Calculated properties

monoclinic HfO2 (space group P21/c), C on O's site next to a vacancy of O / HSE06 (remark: C_O–v_O(+6) may not be converged) / binding energy (positive if they attract) (C_O(+4) + v_O(+2) → C_O–v_O(+6)) -0.62 eV